DFT results

O vacancy near the interface of a Hf0.5Zr0.5O2 and SiO2 bilayer on Si(001), Hf0.5Zr0.5O2 outermost, 0.2 Å into the Si from interface 4, the lower (001) face of Si against SiO2, at a site bonded to 2 Si / HSE06 hybrid DFT (remark: one site in one model; one charge is only metastable; this method missed its lab check) / defect level (-1/-2) above EV of silicon: 1.30 eV / E_CBM(Si) − ε(-1/-2): -0.17 eV / (-1/-2) charge transition level above the a-Hf0.5Zr0.5O2 VBM: 4.59 eV / CTL (-1/-2) depth below the a-Hf0.5Zr0.5O2 CBM: 0.72 eV / (-1/-2) charge transition level above the a-SiO2 VBM: 5.07 eV / CTL (-1/-2) depth below the a-SiO2 CBM: 2.40 eV
interstitial O near the interface of Al2O3 on Si(001), 1.9 Å into the Si from interface 2, the lower (001) face of Si against Al2O3, bonded to 2 Si at charge 0, bonded to 2 Si at charge -2 / r2SCAN meta-GGA (remark: one site in one model; a metastable level in HSE06; its rebonding leaves an atom further out short of a bond; its depth differs with its charge; the same calculation in HSE06 missed its lab check) / defect level (0/-1) above EV of silicon: 0.76 eV
V_O with NH added near the HfO2/Si(001) interface, 0.3 Å deep in a-HfO2 from interface 1 (top (001) surface of Si) / r2SCAN meta-GGA (remark: one site in one model; the passivant doesn't stay bonded at the defect; includes a wider rearrangement of the stack; its depth differs with its charge; the same calculation in HSE06 missed its lab check) / defect level (+2/0) above EV of silicon: 0.27 eV
H_i near the interfaces of ZrO2 with a SiO2 interlayer on Si(001), 1.4 Å inside the amorphous ZrO2 layer from interface 3 (second SiO2/ZrO2 boundary), coordinated by 1 O when q = +1 and by 2 Zr when q = -1 / HISS (remark: one site in one model; not converged with the cell's size; the same calculation in HSE06 missed its lab check) / defect level (+1/-1) above EV of silicon: 0.67 eV
H interstitial near the Si2N2O–Si(001) interface, 0.5 Å from interface 1 into the Si, q = +1: bonded to 1 Si, q = -1: bonded to 1 Si / HISS (remark: one site in one model; includes a wider rearrangement of the stack; not converged with the cell's size; the same calculation in HSE06 missed its lab check) / defect level (+1/-1) above EV of silicon: 0.98 eV
oxygen vacancy near the interface of silicon (001) with SiO2, distance from interface 1 into the amorphous SiO2: 1.1 Å / TASK (remark: one site in one model; one charge is only metastable; the same calculation in HSE06 missed its lab check) / defect level (+2/0) above EV of silicon: -0.96 eV / defect level (+1/0) above EV of silicon: -2.02 eV
V_N + H near the Si3N4/Si(001) interface, distance from interface 1 into the amorphous Si3N4: 2.1 Å / r2SCAN meta-GGA (remark: one site in one model; one charge is only metastable; the glass itself may hold the carrier; the passivant doesn't stay bonded at the defect; includes a wider rearrangement of the stack; the defect moves or rebonds away from this site; the same calculation in HSE06 missed its lab check) / defect level (+2/0) above EV of silicon: -0.96 eV
near-interface Si vacancy in Si4O5N2/Si(001), Si side of interface 2, 0.6 Å in, 2×O + 2×Si bonding / TASK (remark: one site in one model; one charge is only metastable; includes a wider rearrangement of the stack; the carrier is trapped on other atoms nearby; its rebonding leaves an atom further out short of a bond; the same calculation in HSE06 missed its lab check) / defect level (+2/+1) above EV of silicon: -0.35 eV
Si vacancy with added 3 H near the interface of HfO2/SiO2 on Si(001), interface 1 (SiO2 on the upper Si(001) face), 3.0 Å into the Si / TASK (remark: one site in one model; the same calculation in HSE06 missed its lab check) / defect level (+1/0) above EV of silicon: 0.06 eV / defect level (0/-1) above EV of silicon: 0.85 eV